Computed values

trigonal ordered CaCl₁.₅Br₀.₅ (space group P3m1)
functional: PBE+D4
average volume per atom: 28.7 Å^3/atom

cubic ordered Ba₀.₅Sr₀.₅RuO₃ (space group Fm3̄m)
functional: SevenNet-0 (machine-learned potential)
average volume per atom: 13.0 Å^3/atom